According to RPBE//r²SCAN+rVV10, the etch step (*Si)2(*SiCl)SiCl + Br2(g) → (*Si)2SiBrCl + *SiBrCl (Br2 breaking the Si-Si dimer bond) on Cl-terminated Si(100)-(2×1) (one Cl per dimer atom) (in-plane cell area of 1.18 nm²) (remark: r2SCAN+rVV10 missed its lab check on barriers; a ligand bridges two atoms, which the equation doesn't show; a lower path may exist) has a back-reaction barrier of 0.32 eV.